Simulation summary

BaPt intermetallic [Cmcm, No. 63]
functional: r2SCAN
energy of formation: -0.84 eV per atom

Rb3KFe2O8 [P-3m1]
functional: HSE06
calculated least direct gap: 3.59 eV

NiGeAs [Pmn2_1, No. 31]
functional: r2SCAN
states at the Fermi level: 0.18 per eV per atom

calcium palladium gallium germanide (CaPdGa2Ge) [Imm2, No. 44]
functional: r2SCAN
nearest neighbours (Ga–Ge): 2.47 Å
nearest neighbours (Pd–Ga): 2.54 Å
nearest neighbours (Ca–Ge): 3.18 Å

C4HCl2NO2 [P2_1/c, No. 14]
functional: r2SCAN+rVV10
energy of formation: -0.42 eV per atom

CuSbSe2 [Pm, No. 6]
functional: r2SCAN+rVV10
quadrupole coupling size (Sb): 272 MHz
highest NQR line (Sb): 80.8 MHz

La2Ru5B4 [Fmmm]
functional: r2SCAN
electrons per atom (filled shells, La 5d): 2.0
band centre from the Fermi level (filled shells, La 5d): -2.66 eV
electrons per atom (filled shells, La 4f): 0.2
band centre from the Fermi level (filled shells, La 4f): -1.74 eV
electrons per atom (filled shells, Ru 4d): 7.2
band centre from the Fermi level (filled shells, Ru 4d): -2.46 eV

CaBi2SnO6 [R3]
functional: r2SCAN
energy of formation: -1.85 eV per atom

Mg3Au7 [C2/m]
functional: r2SCAN
resistivity times mean free path along worst axis: 14.1 ×10⁻¹⁶ Ω m²

ordered VBr2.5Cl0.5 [P1, No. 1]
functional: r2SCAN+U+rVV10
electron mass (at 5° from [011]): 6.3 m_e
electron mass (at 5° from [01−1]): 12 m_e

LaMgAg2 intermetallic [R-3m, No. 166]
functional: r2SCAN
mean Bader basin volume (La): 24.3 Å³
mean Bader basin volume (Mg): 9.1 Å³
mean Bader basin volume (Ag): 31.5 Å³

Cs3PrPm2S6 [C2/m]
functional: r2SCAN+rVV10 shifted to the HSE06 gap
refractive index at long wavelengths: 2.18
electronic permittivity: 4.75
refractive index at 589 nm: 2.29
birefringence at long wavelengths: 0.076
birefringence at 589 nm: 0.097
Abbe number: 13

lithium yttrium palladium phosphide (LiYPd2P2) [P-3m1, No. 164]
functional: r2SCAN
resistivity times mean free path along worst axis: 14.9 ×10⁻¹⁶ Ω m²

Hf2MoFe3 intermetallic [R-3m, No. 166]
functional: r2SCAN
mean Bader basin volume (Hf): 14.6 Å³
mean Bader basin volume (Mo): 18.8 Å³
mean Bader basin volume (Fe): 14.6 Å³

C8H10Cl3PTi [P-1, No. 2]
functional: r2SCAN+rVV10 shifted to the HSE06 gap
refractive index at long wavelengths: 1.91
electronic permittivity: 3.63
refractive index at 589 nm: 1.98
birefringence at long wavelengths: 0.078
birefringence at 589 nm: 0.103
Abbe number: 15

CaGeSi [R-3m]
functional: r2SCAN
field gradient Vzz (Ca): 0.01 ×10²¹ V/m²
field gradient Vzz (Ge): -7.70 ×10²¹ V/m²
field gradient's asymmetry (Ge): 0.00
quadrupole coupling size (Ge): 36.5 MHz
highest NQR line (Ge): 6.08 MHz
field gradient Vzz (Si): -2.30 ×10²¹ V/m²

SrAg4In8 intermetallic [I4/mmm, No. 139]
functional: r2SCAN
energy of formation: -0.17 eV per atom

Sr3Ca4Au4 [Immm]
functional: r2SCAN
unscreened plasma energy of free electrons: 3.23 eV
least unscreened plasma energy over polarisations: 3.09 eV
lowest plasmon: 3.64 eV
width of clear window above plasmon: 0.00 eV
plasmonic quality −ε1/ε2 at 633 nm: 1.1
sunlight absorbed by an opaque piece: 35 %

Sr8Al3 [P-1]
functional: r2SCAN
nearest neighbours (Sr–Al): 3.34 Å

HfIr2Pd intermetallic [P4/mmm, No. 123]
functional: r2SCAN
volume: 15.4 Å³ per atom

ThFe4P12 [Im-3]
functional: r2SCAN
field gradient Vzz (Th): 0.00 ×10²¹ V/m²
field gradient Vzz (Fe): 0.91 ×10²¹ V/m²
field gradient's asymmetry (Fe): 0.00
field gradient Vzz (P): -6.06 ×10²¹ V/m²
field gradient's asymmetry (P): 0.50

radium strontium selenide (Ra3SrSe4) [Cmmm, No. 65]
functional: r2SCAN+rVV10
volume: 37.2 Å³ per atom

Ba2Pt6AsP [R-3m]
functional: r2SCAN
quadrupole coupling size (As): 10.1 MHz
highest NQR line (As): 5.07 MHz
field gradient Vzz (P): 0.12 ×10²¹ V/m²
field gradient's asymmetry (P): 0.00

cesium potassium cadmium chloride (CsKCd2Cl6) [Cmcm, No. 63]
functional: r2SCAN+rVV10
field gradient Vzz (Cs): -3.25 ×10²¹ V/m²
field gradient's asymmetry (Cs): 0.77
quadrupole coupling size (Cs): 0.270 MHz
highest NQR line (Cs): 0.054 MHz
field gradient Vzz (K): 0.74 ×10²¹ V/m²
field gradient's asymmetry (K): 0.40